Computed values

solid Cr(hfac)3, molecular crystal, space group P21/c, 4 formula units per primitive cell by rev-vdW-DF2 => d<sub>avg</sub>(Cr–O) 1.952 Å, shortest intermolecular fluorine–carbon contact distance 2.99 Å, shortest F···F contact between neighboring molecules 2.75 Å, shortest intermolecular fluorine–hydrogen contact distance 2.50 Å, shortest intermolecular chromium–fluorine contact distance 3.97 Å